Computed values

LDA run on monoclinic hafnium zirconium chloride (HfZrCl8) (P2, no. 3), biaxial ε_∥ = +2%, (100) plane finished: mean atomic volume = 25 Å³/atom
MACE-MPA-0+D3(BJ) (machine-learned potential) run on In2AlN3 (P3m1), -2% biaxial strain in the (0001) plane finished: mean atomic volume = 14 Å³/atom
GGA-PBE run on monoclinic SnSiGe2 (Cm, no. 8), Cm site ordering, fraction of unlike pairs = 61% finished: mean atomic volume = 26 Å³/atom
MACE-MPA-0 (machine-learned potential) run on tetragonal Hg3SiO5 (P4/nmm, no. 129) finished: mean atomic volume = 14 Å³/atom